TlTiF4 [C2/c]; r2SCAN+rVV10; theoretical band gap 0.8 eV